Calculated properties

compound & theory & remark & ΔEr (each adsorbed species calculated separately) [eV] \\
\hline
reaction CH₃NC(CH)O* + O* → CH₃NC(C)O* + OH* on the Ru(101̄1) surface & RPBE//rev-vdW-DF2 & not checked against measurements & 0.29 \\